Cd3O2S in Cc, #9 by HSE06 -> formation energy per atom -0.90 eV atom⁻¹
PtSr3P4 in Immm, #71 by r2SCAN -> formation energy per atom -1.12 eV atom⁻¹
Cu2O in Pn-3m, #224 by HSEsol -> formation energy per atom -0.50 eV atom⁻¹ [measured: formation enthalpy = -168.6 kJ/mol (cubic)]
WNb12O33 in C2, #5 by r2SCAN -> formation energy per atom -2.84 eV atom⁻¹